Calculations on Lu3Pt (space group No. 62) with r²SCAN yield a mean Bader charge (Lu) of 1.00 e and a mean Bader charge (Pt) of -2.99 e. Calculations on K2BaUI8 (space group No. 10) with r²SCAN+U yield a quadrupole coupling size (Ba) of 71.4 MHz and a highest NQR line (Ba) of 37.7 MHz. Calculations on La2PdSb2 (space group P63mc) with r²SCAN+rVV10 yield a mean Bader charge (La) of 1.60 e, a mean Bader charge (Pd) of -0.82 e and a mean Bader charge (Sb) of -1.20 e. With r²SCAN, we obtain for Sr2Zn3Ga4Ge (space group No. 115) a unscreened plasma energy of free electrons of 4.84 eV, a least unscreened plasma energy over polarisations of 2.88 eV, a lowest plasmon of 12.78 eV, a plasmonic quality −ε1/ε2 at 633 nm of 0.15, a sunlight absorbed by an opaque piece of 38 % and a daylight through a 10 nm film of 22 %. With r²SCAN, we obtain for CaMg2Ge2 (space group No. 129) a field gradient Vzz (Ca) of 0.85 ×10²¹ V/m², a field gradient's asymmetry (Ca) of 0.00, a quadrupole coupling size (Ca) of 0.835 MHz and a highest NQR line (Ca) of 0.179 MHz. With r²SCAN, we obtain for Zr2RhAu (space group Amm2) a states at the Fermi level of 0.66 per eV per atom. With r²SCAN, we obtain for La3Mg2Ag (space group No. 65) a states at the Fermi level per eV per atom of its element (La 5d) of 1.21, a states at the Fermi level per eV per atom of its element (La 4f) of 0.089 and a states at the Fermi level per eV per atom of its element (Ag 4d) of 0.096. Calculations on CaSc2I6 (space group No. 2) with r²SCAN+rVV10 shifted to the HSE06 gap yield a refractive index at long wavelengths of 2.54, an electronic permittivity of 6.47, a refractive index at 589 nm of 2.47, a birefringence at long wavelengths of 0.755, a birefringence at 589 nm of 0.847 and an onset of direct absorption at 1 per μm of 1.01 eV. Calculations on Na6WO6 (space group No. 148) with r²SCAN yield an electron mass (in the ab plane) of 1.6 m_e and an electron mass (along c) of 0.73 m_e. Calculations on Ba6Au5Bi (space group No. 71) with r²SCAN yield a colour CIELAB (L*) of 72, a colour CIELAB (a*) of -2, a colour CIELAB (b*) of 15 and a colour CIELAB (C*) of 15. With r²SCAN, we obtain for LaMgB12 (space group No. 123) an absorption of a small sphere in water (400 to 700 nm) of 6.7 μm²/μm³ and an absorption of a small sphere in water (700 to 1350 nm) of 15 μm²/μm³. Calculations on Pt4Cu3 (space group No. 146) with r²SCAN yield a formation energy of -0.13 eV/atom. With r²SCAN, we obtain for recoil-free γ-ray resonance absorption by neptunium-237 in BaAg2NpBr8 (space group No. 2) an isomer shift against NpAl2 (Np) of -1 mm/s. Calculations on Cu2CdSiSe2S2 (space group No. 42) with HSE yield a calculated least direct gap of 1.90 eV and a calculated band gap with spin-orbit coupling of 1.89 eV. With r²SCAN with spin–orbit coupling, we obtain for ordered BeSn0.5Ge0.5As2 (space group No. 82) a valence split off energy of 0.32 eV, a valence spin splitting of 0.00 meV, a valence spin splitting coefficient α of 0.08 eV Å and a conduction spin splitting of 1 meV. Calculations on Zr4TiCu (space group No. 123) with r²SCAN yield a mean Bader charge (Zr) of 0.33 e, a mean Bader charge (Ti) of -0.08 e and a mean Bader charge (Cu) of -1.26 e. With r²SCAN, we obtain for BaMg11Pd (space group No. 12) an interband ε2 (0.5 eV) of 126, an interband ε2 (0.75 eV) of 70, an interband ε2 (1 eV) of 37, an interband ε2 (1.25 eV) of 32, an interband ε2 (1.5 eV) of 29 and an interband ε2 (2 eV) of 14. With r²SCAN, we obtain for Sc2Ni (space group Pnma) an interband ε2 (3 eV) of 13 and an interband ε2 (5 eV) of 6.2. With r²SCAN, we obtain for Mg3Zn4Ga2 (space group No. 12) a states at the Fermi level of 0.28 per eV per atom. With r²SCAN+rVV10, we obtain for RbCuPu2Se4 (space group No. 63) a mean Bader basin volume (Rb) of 26.5 Å³, a mean Bader basin volume (Cu) of 14.7 Å³, a mean Bader basin volume (Pu) of 21.5 Å³ and a mean Bader basin volume (Se) of 33.2 Å³. Calculations on Ba3Sb2 (space group No. 167) with HSE yield a calculated least direct gap of 1.64 eV, a calculated band gap with spin-orbit coupling of 1.44 eV and a calculated least direct gap with spin-orbit coupling of 1.50 eV. Calculations on Ti5AgZn6 (space group No. 71) with r²SCAN yield a mean Bader charge (Ti) of 1.02 e, a mean Bader charge (Ag) of -0.59 e and a mean Bader charge (Zn) of -0.75 e. Calculations on RhPt8Al2 (space group No. 12) with r²SCAN yield a nearest neighbours (Pt–Al) of 2.59 Å and a nearest neighbours (Rh–Pt) of 2.67 Å. With r²SCAN, we obtain for Rh2PdSi (space group No. 123) a states at the Fermi level of 0.72 per eV per atom.